r²SCAN gives the (001) surface plane of Sc₃Zr₂Co₂ in C2/m, No. 12 (22.3 Å slab) a theoretical band-gap energy of 0.0 eV.